Calculated properties

At the r2SCAN level, palladium germanide (Pd₈Ge) (I4/mmm) shows a formation energy of -0.16 eV atom⁻¹.
According to r2SCAN, LaY2Cu4Ga2 (C2/m) has a calculated E_gap of 0.00 eV.
According to r2SCAN, indium gallium nitride (InGa₂N₃) (Cmc2₁) has an elastic tensor component C11 of 309 GPa, an elastic tensor component C12 of 127 GPa, an elastic tensor component C13 of 98.0 GPa, an elastic tensor component C22 of 308 GPa, an elastic tensor component C23 of 97.7 GPa and an elastic tensor component C33 of 324 GPa.
At the r2SCAN level, yttrium cobalt ruthenium carbide (YCo₂RuC) (P4/mmm) shows a CIELAB lightness L* of 75, a CIELAB a* of 3, a b* (CIELAB color) of 2 and a metric chroma C*_ab of 4.